Computed values

r2SCAN+rVV10 gives perovskite SrHfO3 with 1 La for Sr and 1 K for Sr in 8 formula units (lowest arrangement found, stress-free, space group Pm) (remark: not checked against measurements) a mean distance between hafnium and its coordinating neighbours of 2.077 angstrom, a min. Hf bond length of 2.045 angstrom, an effective coordination number (ECoN) of Hf of 6, a largest hafnium shift from the ideal position of 0.04 angstrom and a largest oxygen shift from the ideal position of 0.50 angstrom.